Simulation summary

Task: estimate the HSE06+D3(BJ) result for an O vacancy with 2 La in place of 2 Hf beside it near the interface of amorphous HfO2 on monolayer MoS2 (within non-crystalline HfO₂, 1.1 Å from interface no. 1) (remark: one site in one model; the defect moves or rebonds away from this site).
Answer: total spin moment in charge state +1 1 μ_B and largest Hirshfeld atomic magnetic moment, on O, in charge state +1 0.45 μ_B

Q: What does HSE06 give for a C vacancy near the interface of nitrided SiO2 on the polar faces of 4H-SiC (6.4 Å into the 4H-SiC from interface 1, the Si face, (0001), of 4H-SiC against nitrided SiO2, at a site bonded to 4 Si) (remark: one site in one model)?
A: The total spin moment in charge state -2 is 0.00 μ_B and the shortest distance between Si atoms on opposite sides of the vacancy, charge state -2 is 2.43 Å.

Task: estimate the HSE06 result for an N vacancy with added F near the interface of Al2O3 on GaN(0001) (0.9 Å into the GaN from interface 2, the N face, (000-1), of GaN against Al2O3) (remark: one site in one model).
Answer: total spin moment in charge state +1 1 μ_B, d(F–Al), shortest bond of the F atom, q = +1 1.951 Å, IAO atomic charge of F for the defect in charge state +1 -0.45 e and largest Hirshfeld atomic magnetic moment, on Ga, in charge state +1 0.24 μ_B

Q: What does HSE06 give for an O vacancy with added 2 F near the interface of SiO2 on the polar faces of Al0.25Ga0.75N (1.0 Å into the amorphous SiO2 from interface 1, the metal face, (0001), of Al0.25Ga0.75N against SiO2) (remark: one site in one model)?
A: The total spin moment in charge state +1 is 1 μ_B and the largest Hirshfeld atomic magnetic moment, on N, in charge state +1 is 0.73 μ_B.

Task: estimate the HSE06 result for an O vacancy near the interface of monoclinic ZrO₂(001) on amorphous SiO₂ (interface 2 + 1.8 Å into m-ZrO₂, 3 zirconium neighbours) (remark: one site in one model).
Answer: total spin moment in charge state -1 1 μ_B, shortest distance between Zr atoms on opposite sides of the vacancy, charge state -1 3.36 Å and largest Hirshfeld atomic magnetic moment, on Zr, in charge state -1 0.33 μ_B

Q: What does HSE06 give for a V_O carrying 2 extra H atoms near the Al₂O₃/Ge(001) heterointerface (0.4 Å into the amorphous Al₂O₃ from interface 1, the upper (001) face of germanium against Al₂O₃) (remark: one site in one model; the passivant doesn't stay bonded at the defect)?
A: The total spin moment in charge state 0 is 0.00 μ_B.

Q: What does HSE06 give for an interstitial H atom near the interface of HfO₂ with GaN(0001) (0.1 Å into GaN from interface 2, N face (0001̄) of GaN against HfO₂, bonded to 1 N at charge +1 and to 3 Hf at charge -1) (remark: one site in one model)?
A: The total spin moment in charge state +1 is 0.00 μ_B, the d(H–N), shortest bond of the H atom, q = +1 is 1.033 Å and the IAO atomic charge of H for the defect in charge state +1 is 0.29 e.

Q: What does HSE06 give for interstitial H near the interface of Si3N4 on the polar faces of GaN (3.7 Å into the GaN from interface 1, the Ga face, (0001), of GaN against Si3N4, bonded to 1 N at charge +1, bonded to 2 Ga at charge -1) (remark: one site in one model; the H stays a proton, with its electrons on the stack's own atoms)?
A: The total spin moment in charge state 0 is 1 μ_B, the d(H–N), shortest bond of the H atom, q = 0 is 1.036 Å, the IAO atomic charge of H for the defect in charge state 0 is 0.21 e and the largest Hirshfeld atomic magnetic moment, on Ga, in charge state 0 is 0.30 μ_B.

Q: What does r2SCAN give for an extra Ir atom in amorphous SiOₓ with x = 1.5 (total cell charge +2, mean over cells of the lowest-energy site) (remark: the glass is a bond-switching model)?
A: The net spin moment is 1 μ_B.

Task: estimate the HSE06 result for O_i close to the Si(001)–HfO₂ boundary (0.9 Å into the amorphous HfO2 from interface 2, the lower (001) face of Si against HfO2, bonded to 1 Hf + 1 Si at charge 0, bonded to 1 Hf + 1 Si at charge -2) (remark: one site in one model; the defect moves or rebonds away from this site).
Answer: total spin moment in charge state 0 0.00 μ_B, d(O–Si), shortest bond of the O atom, q = 0 1.591 Å and IAO atomic charge of O for the defect in charge state 0 -0.85 e

Q: What does HSE06 give for O_i near the a-HfO₂/a-In₂O₃ interface (6.8 Å deep in the a-In₂O₃ layer measured from interface 1, with bonds to 1 In and 2 O when charged +2, and to 4 In when charged -2) (remark: one site in one model; the defect moves or rebonds away from this site)?
A: The total spin moment in charge state 0 is 0.00 μ_B, the d(O–In), shortest bond of the O atom, q = 0 is 2.047 Å and the IAO atomic charge of O for the defect in charge state 0 is -0.84 e.

Q: What does HSE06 give for O-vacancy defect near the interface between GeO₂ and Ge(111) (z = 0.6 Å into a-GeO₂ (z = 0 at interface 1), bonding neighbors: 2 Ge) (remark: one site in one model)?
A: The total spin moment in charge state +1 is 1 μ_B, the shortest distance between Ge atoms on opposite sides of the vacancy, charge state +1 is 4.72 Å and the largest Hirshfeld atomic magnetic moment, on Ge, in charge state +1 is 0.51 μ_B.

Q: What does HSE06 give for the carbon interstitial (C_i) in the vicinity of the Al₂O₃–4H-SiC(0001) interface (depth 4.0 Å in the amorphous Al₂O₃ from interface 2 with the C-face (0001̄) 4H-SiC, bonds to 1 Al and 2 O when charged +2, to 5 Al when charged -4) (remark: one site in one model)?
A: The total spin moment in charge state +2 is 0.00 μ_B, the d(C–O), shortest bond of the C atom, q = +2 is 1.273 Å and the IAO atomic charge of C for the defect in charge state +2 is 0.26 e.

Task: estimate the HSE06 result for a regular As-As bond with added O near the interface of Al₂O₃ on As-terminated GaAs(001) (1.0 Å deep in GaAs, interface 1, top As-terminated GaAs(001)/Al₂O₃ interface) (remark: one site in one model; the passivant doesn't stay bonded at the defect; the defect moves or rebonds away from this site).
Answer: total spin moment in charge state -1 1 μ_B, d(O–Al), shortest bond of the O atom, q = -1 1.696 Å, IAO atomic charge of O for the defect in charge state -1 -0.89 e and largest Hirshfeld atomic magnetic moment, on As, in charge state -1 0.41 μ_B

Q: What does HSE06 give for a Ga vacancy near the interface of Al₂O₃ on In₀.₅Ga₀.₅As(001) with As surface termination (depth 2.4 Å in In₀.₅Ga₀.₅As from interface 2, the lower (001) In₀.₅Ga₀.₅As face, As-terminated, in contact with Al₂O₃, bonded to 4 As) (remark: one site in one model)?
A: The total spin moment in charge state -3 is 0.00 μ_B and the shortest distance between As atoms on opposite sides of the vacancy, charge state -3 is 3.55 Å.

Q: What does HSE06 give for a Si vacancy near the interface of SiO2 on relaxed Si0.75Ge0.25(001) (7.9 Å into the Si0.75Ge0.25 from interface 1, at a site bonded to 1 Ge + 3 Si) (remark: one site in one model)?
A: The total spin moment in charge state -2 is 0.00 μ_B and the shortest distance between Si atoms on opposite sides of the vacancy, charge state -2 is 2.60 Å.